Simulation summary

[RPBE//rev-vdW-DF2] N2H4 on Ir(211) with 1.6 hfac nm⁻² preadsorbed, 1.82 nm² cell, hfac: hexafluoroacetylacetonate (remark: the same calculation in rev-vdW-DF2 missed its lab check on clean surfaces): Ead (negative = bound) = -1.93 eV
[optB88-vdW//rev-vdW-DF2] NH3(ads) on Mo(321) with an initial acetylacetonate coverage of 1.8 per nm², 1.67 nm² cell, acac: acetylacetonate (remark: the same calculation in rev-vdW-DF2 missed its lab check on clean surfaces; the layer has a lower arrangement that the search missed): Ead (negative = bound) = -1.18 eV
[RPBE-D3//r²SCAN+rVV10] NF3 adsorbed on hydroxylated m-HfO2(001), 7.6 bridging OH nm⁻², coverage 0.95 per nm², intact (remark: not checked against measurements; at best metastable, as a reacted form is lower in r2SCAN+rVV10): energy of adsorption, negative when adsorption is favorable = -0.10 eV
[r²SCAN+rVV10//rev-vdW-DF2] RhCp(CO)2 adsorbed on Rh(111) precovered with 7.6 CO per nm², 1.57 nm² cell (remark: the same calculation in rev-vdW-DF2 missed its lab check on clean surfaces; the slab's lower magnetic state isn't used): Ead (negative = bound) = -3.41 eV